Calculated properties

amorphous indium gallium zinc oxide with an atomic ratio of In:Ga:Zn = 1:3:6, O atom (bonded to 1 Ga and 2 Zn; 2.78 Å from the defect) at interstitial H (charge +1; as a hydroxyl; nearest metals Zn at 2.5 Å, Zn at 2.7 Å, In at 2.7 Å, Zn at 2.7 Å and Ga at 2.8 Å)
functional: HSE06 on r2SCAN geometries
remark: such values missed their lab check; a learned potential made the glass; includes a lasting rearrangement of the glass
¹⁷O quadrupolar coupling constant C_Q: 6.33 MHz

amorphous InGaZnO4 (cooled at 270 K/ps), O atom (neighbours Ga at 1.85 Å (which has 5 O), In at 2.09 Å (6 O), In at 2.11 Å (5 O); 2.78 Å from the defect) at an O vacancy holding two H (charge 0; as two H on metals; the missing O was bonded to 2 In and 2 Zn; nearest metals Zn at 1.8 Å, Zn at 2.0 Å, In at 2.2 Å, Ga at 3.4 Å and Ga at 3.5 Å)
functional: r2SCAN
remark: such values missed their lab check; a learned potential made the glass; includes a lasting rearrangement of the glass
¹⁷O quadrupolar coupling constant C_Q: 5.94 MHz
EFG tensor asymmetry: 0.22

NbNi<sub>3</sub> (Pmmn, No. 59), at the r2SCAN equilibrium geometry, lattice constants ordered a < c < b
functional: LAK + Boltzmann transport with a constant mean free path
remark: not checked against measurements
transverse orbital magnetoresistance ratio averaged over three axes for field times mean free path of 100 T nm: 0.99 %
transverse orbital magnetoresistance ratio averaged over three axes for field times mean free path of 1000 T nm: 32 %
three-axis-averaged longitudinal orbital magnetoresistance at Bλ = 100 T·nm: 0.42 %
three-axis-averaged longitudinal orbital magnetoresistance at Bλ = 1000 T·nm: 11 %

L12 ZrIr3 (Pm-3m), (001) top surface, current in that plane and perpendicular to [100], single crystal with fully diffuse surfaces
functional: r2SCAN + a Boltzmann size-effect model
remark: not checked against measurements; its bulk resistivity comes from a calculation that missed its lab check
resistivity at 295 K for a film thickness of 5 nm: 17.8 μΩ cm
resistivity at 295 K for a film thickness of 10 nm: 13.6 μΩ cm
resistivity at 295 K for a film thickness of 20 nm: 11.4 μΩ cm

the reaction Rh(CH2CHCH2)3(g) + 21/2 H2(g) → Rh(s) + 9 CH4(g)
functional: ωB97M(2) with measured sublimation enthalpies
remark: the same calculation in ωB97M-V missed its lab check
enthalpy change of the reaction at 298 K: -9.68 eV

Si dangling bond (backed by two Ge and one Si) with As in place of the Si near the interface of HfO2/SiO2 on Si0.75Ge0.25(001) strained to Si, 0.6 Å into the Si<sub>0.75</sub>Ge<sub>0.25</sub> from interface 4, lower (001) face of Si<sub>0.75</sub>Ge<sub>0.25</sub> against SiO<sub>2</sub>
functional: r2SCAN
remark: one site in one model; shallow levels aren't counted
charge state stable throughout the band gap of Si<sub>0.75</sub>Ge<sub>0.25</sub>: 0.00 e

a-SiO<sub>2</sub> with an OH site density of 4.1 sites/nm², reaction Mo(cht)(CO)3 → Mo(cht)(CO)2* + CO (Mo(cht)(CO)3 = tricarbonyl(cycloheptatriene)molybdenum) at a full inhibitor layer of (dimethylamino)trimethylsilane (bound by SiMe3(NMe2) + H* → SiC3H9* + C2H7N; 2.8 per nm²), surface cell area 1.45 nm², p = 10 Pa
functional: transition-state theory on r2SCAN+rVV10
remark: not checked against measurements; a spectator ligand has slipped on or left its metal; from a constrained structure, not a true saddle; one patch of a glass that a learned potential made; the slab has a lower form; with estimated vibrations
log10 of the attempt frequency for reaction from the adsorbed state in s⁻¹ at 250 °C: 12.8
log10 of the forward rate constant from the adsorbed state (s⁻¹) at 250 °C: -16.4

reaction HMe-amd* → Me-amd* + H* on Al/Ni-terminated NiAl(110), HMe-amd: N,N'-dimethylacetamidine, Me-amd: N,N'-dimethylacetamidinate
functional: optB88-vdW//rev-vdW-DF2
remark: the same calculation in rev-vdW-DF2 missed its lab check
activation barrier relative to the adsorbed reactant: 0.52 eV
apparent activation energy relative to the gas-phase reactant: -0.86 eV

β-Si3N4(0001) with 6.0 NH2 and 6.0 NH per nm², C atom (bonded to 3 H and Al; one of 2 alike) of intact adsorbed AlMe2(OiPr), coverage 0.67 per nm²
functional: HSE06 ΔSCF on r2SCAN+rVV10 geometries
remark: not checked against measurements
C 1s core-level shift (CLS) referenced to C coordinated by 3 H and Al in the free Al(CH3)2(OiPr) molecule: -2.43 eV

ordered Hf<sub>0.5</sub>Zr<sub>0.5</sub>O<sub>2</sub> (Pc, No. 7), aluminum-on-zirconium substitution, polar orthorhombic phase, Hf and Zr in alternate (001) planes, charge +1, spin 1, about C1 symmetry, nucleus: Hf with 7 O at 2.09 to 2.21 Å, 2.17 Å from the atom with the most spin
functional: r2SCAN on HSE06 geometries
remark: a lower, rearranged state exists
Voronoi spin population of the atom: -0.013 electrons

wurtzite Al<sub>0.67</sub>Sc<sub>0.33</sub>N with 4.17% Lu on the cation sublattice, zero stress, one Al<sub>30</sub>Sc<sub>16</sub>Lu<sub>2</sub>N<sub>48</sub> special quasirandom structure (SQS)
functional: r2SCAN+rVV10
V per cation: 23.43 Å3
c/a axial ratio: 1.518
u<sub>avg</sub> (wurtzite internal parameter): 0.3979

AlHI<sub>2</sub> on Al-terminated Al<sub>3</sub>Ti(110)
functional: detailed balance with unit sticking on rev-vdW-DF2
remark: this method missed its lab check on binding energies
base-10 logarithm of the desorption rate constant in s⁻¹ at 200 °C: -6.5
base-10 logarithm of the desorption rate constant in s⁻¹ at 300 °C: -2.4
base-10 logarithm of the desorption rate constant in s⁻¹ at 400 °C: 0.5